DFT results

SrGeTeO₆ (space group No. 149), lithium incorporated on the strontium sublattice / r²SCAN with HSE06 band edges (remark: further charges may be stable) / emission FWHM at 300 K for electron capture in charge state 0 0.72 eV